Simulation summary

oxygen vacancy near the a-HfO2/a-InGaZnO4 interface, mixed Ga/In/Zn coordination (2/1/1), 5.1 Å inside a-InGaZnO4 from interface 1 by HSE06 (remark: one site in one model; this method missed its lab check) → isotropic Ga-69 hyperfine coupling constant of the atom with the largest spin density, charge state +1 2788.3 MHz
oxygen vacancy near the a-SiO2/a-InGaZnO4 interface, 1.3 Å deep in the a-InGaZnO4 layer measured from interface 1, bonded to 1 Ga and 2 In by HSE06 (remark: one site in one model; this method missed its lab check) → isotropic Ga-69 hyperfine coupling constant of the atom with the largest spin density, charge state +1 1110.3 MHz
N vacancy with added F near the interface of Al2O3 on GaN(0001), d = 1.5 Å into GaN, interface 1: Ga-polar GaN(0001)/Al2O3 by HSE06 (remark: one site in one model; this method missed its lab check) → isotropic Ga-69 hyperfine coupling constant of the atom with the largest spin density, charge state +1 897.4 MHz
N vacancy near the interface of a Si3N4 layer on the polar faces of GaN, 3.9 Å into GaN from interface 1, Ga-polarity (0001) face of GaN touching Si3N4, 4 bonds to Ga by HSE06 (remark: one site in one model; this method missed its lab check) → isotropic Ga-69 hyperfine coupling constant of the atom with the largest spin density, charge state +2 93.6 MHz